DFT-PBEsol run on wurtzite GaN with Li on 2.08% of the cation sites and Hf on 4.17% of the cation sites, stress-free, one quasi-random Ga45Hf2LiN48 cell, uniform polarization reversal through the layered hexagonal structure (remark: not checked against measurements) finished: switching barrier E_b = 393.4 meV per formula unit, ΔE(reversed − initial), same dopant site occupancy = -1.0 meV per formula unit, ferroelectric polarization P_s along c, half of the total reversal 2P_s = 131.4 μC cm⁻²
optB88-vdW on rev-vdW-DF2 geometries run on (111) face of bare iridium, ordered monolayer of the phosphonic acid C2H7O3P (R-PO(OH)2 → RPO3H* + ½ H2, R = ethyl), 5.24 molecules per nm², 1 per cell (remark: not checked against measurements; noisy by about 0.05 eV) finished: substrate work function before coating = 5.77 eV
r²SCAN-D4/SMD//B3LYP-D4 run on aqueous reaction TiF₃-OSi(OH)₃ + HCl (Ti–O cleavage, Ti silicate cluster model), 3 further explicit waters, etchant at 1 mol/L, its parts already together, a path on which the metal first binds the new group (remark: this method missed its lab check; includes the metal's uptake of water; the metal may hold too few waters; forms with a further bridge, which can be much lower, were left out) finished: ΔG_RC relative to isolated reactants (T = 25 °C) = -36.1 kJ mol⁻¹, G(TS1) − G(separated reactants) for Ti–Cl formation at 25 °C = -2.4 kJ mol⁻¹, relative free energy ΔG of IM1 at 25 °C (bond still intact, new ligand other than water at the metal centre, separated reactants taken as zero) = -31.3 kJ mol⁻¹, G(TS2) − G(separated reactants) for H transfer at 25 °C = -26.9 kJ mol⁻¹, relative Gibbs energy ΔG of INT2 (bond uncleaved, incoming non-water group bound to the metal, 25 °C, separated reactants as zero) = -30.2 kJ mol⁻¹, ΔG of the product complex vs. separated reactants (25 °C) = -27.6 kJ mol⁻¹
r²SCAN ΔSCF on HSE06 geometries run on SiO₂/4H-SiC(11̄00), added Si atom (bonded to 1 O at 1.65 Å and 3 Si at 2.23 to 2.25 Å; 0.2 Å into the amorphous SiO2 from the interface) at Si on C's site (charge 0; 0.2 Å into the amorphous SiO2 from the interface) in a stack (remark: atoms' shifts narrowly missed their lab check; one small model of the interface; the frozen core made Si's shifts 12% too large in test molecules; includes this model's interface dipole) finished: Si 2p XPS peak shift toward higher binding energy relative to the mean line inside defect-free 4H-SiC = -1.20 eV
DD-r²SCAN run on silicon-I, substitutional Ga paired with substitutional Al, net spin 1 μB at charge -1 and 0 μB at charge -2 (remark: the pair isn't bound at some charges) finished: charge-state transition level (−1/−2) referenced to the VBM = 0.94 eV, charge-state transition level (−1/−2) under the CBM = 0.21 eV
HSE06 on r²SCAN geometries run on amorphous In-Ga-Zn-O (In:Ga:Zn = 2:1:2), O atom (bonded to 1 In, 1 Ga and 1 Zn; 3.01 Å from the defect) at interstitial H (charge -1; as a hydroxyl; nearest metals Ga at 2.3 Å, Ga at 2.5 Å, Ga at 2.6 Å, Zn at 2.6 Å and In at 2.6 Å) (remark: such values missed their lab check; a learned potential made the glass; metals trap two of the electrons, and in HSE06 such forms are almost never as stable as charge +1; includes a lasting rearrangement of the glass) finished: ¹⁷O quadrupolar coupling constant C_Q = 4.28 MHz
optB88-vdW//rev-vdW-DF2 run on atomic H adsorbed on Al-terminated γ-TiAl(110) precovered with 21.2 F per nm², 1.37 nm² cell (remark: the same calculation in rev-vdW-DF2 missed its lab check on clean surfaces; the surface itself rearranges; the layer rearranges into a lower form than its reference; an adsorbed state may be short-lived; may include a further rebuilding of the surface; the layer is metastable) finished: formation energy relative to H₂(g) = -0.15 eV, adsorption energy difference from the bare surface (positive if weaker) = 0.40 eV
r²SCAN+rVV10 run on Ag adatom on freestanding h-BN (monolayer) with a four-atom pore, made by removing one N and its three neighbours, with each of the 6 rim atoms capped by a single H, where it lands finished: shortest silver–hydrogen distance = 2.64 Å
ωB97X-D3(BJ) run on the gas-phase protolysis NiClI + HI → NiI2 + HCl finished: new Ni–I bond length in the first product = 2.38 Å, Ni-I Mayer BO (bond formed, product 1) = 1.29, first product's Hirshfeld charge on nickel = 0.27 e, r_H–Cl (new bond in product 2) = 1.28 Å, Mayer bond order of the new H-Cl bond in the second product = 0.99
DFT-HSE06 run on rutile germanium dioxide (space group P4₂/mnm, no. 136), As-for-Ge substitution, net spin 1 μB at charge 0 and 0 μB at charge -1 (remark: one charge is never the lowest (negative U); from an extrapolated curve; such barriers missed their lab check, and real ones can be far lower) finished: electron capture barrier from Marcus theory (initial charge state 0) = 0.12 eV, non-radiative hole-capture barrier by Marcus theory, starting from charge state -1 = 1.25 eV
DFT-HSE06 run on trivalent silicon defect bonded to three oxygen atoms near the SiO₂/Si(001) interface in model 3, 3.6 Å into the amorphous SiO2 from interface 2, total charge 0, reaction: Si• + HCl → Si-Cl + H (remark: one path at one site in one model; not checked against measurements) finished: reaction energy at infinite separation of reactants and products = -0.37 eV
RPBE run on a single Ag adatom at a B step (with a triangular microfacet) of Zr(0001) (remark: the program warned about an electronic state; the slab's magnetism may be an artefact) finished: energy change on moving from the terrace to the foot of the step = -0.205 eV